r2SCAN gives IrPd4Pt4 [I4/mmm] a plasma energy of 5.94 eV, a square root of the mean-square Fermi velocity of 3.82 ×10⁵ m/s, a ρ0 × λ of 6.43 ×10⁻¹⁶ Ω m², a min. plasma freq. of 5.83 eV, an ωp,max of 6.16 eV and a ρλ along the most favorable axis of 6.06 ×10⁻¹⁶ Ω m². r2SCAN predicts that Ce5Am2O13 [R3m] (remark: Three compounds that might be among its lowest competing phases, Ce3AmO6 (structure by analogy, space group P1, with 40 atoms in its primitive cell), Ce5Am3O12 (structure by analogy, space group I2_12_12_1, with 40 atoms in its primitive cell) and Ce5Am11O24 (structure by analogy, space group P1, with 40 atoms in its primitive cell), went uncalculated, so the energy above the hull may be too low) has an energy above the convex hull of 13 meV per atom. r²SCAN+rVV10 predicts that Gd2I2Te [R-3m] has a plasma energy of 1.51 eV, a square root of the mean-square Fermi velocity of 3.07 ×10⁵ m/s, a ρ0 × λ of 77.6 ×10⁻¹⁶ Ω m², a min. plasma freq. of 0.23 eV, an ωp,max of 1.84 eV and a ρλ along the most favorable axis of 52.2 ×10⁻¹⁶ Ω m². r2SCAN predicts that CsMgAsO4·6H2O [F-43m] has a r2SCAN band gap before spin-orbit correction of 4.98 eV. r²SCAN+rVV10 predicts that BrFINp [R3m] has a μ_0M_s of 0.42 T. r2SCAN predicts that Nd5Ir2 [C2/c] has a per-atom electron population of the occupied Nd(5d) states of 2.2, an occupied Nd 5d band centre relative to EF of -1.82 eV, a per-atom electron population of the occupied Ir(5d) states of 8.0 and an occupied Ir 5d band centre relative to EF of -2.66 eV. r²SCAN+rVV10 gives BiRh2Te3 [P-3m1] a plasma energy of 1.61 eV, a square root of the mean-square Fermi velocity of 3.54 ×10⁵ m/s, a ρ0 × λ of 73.7 ×10⁻¹⁶ Ω m², a min. plasma freq. of 1.59 eV, an ωp,max of 1.61 eV and a ρλ along the most favorable axis of 72.5 ×10⁻¹⁶ Ω m². r²SCAN+U+rVV10 gives F12NiV2 [P-1] an abs(CQ) for V of 1.06 MHz and a highest NQR transition frequency for V of 0.225 MHz.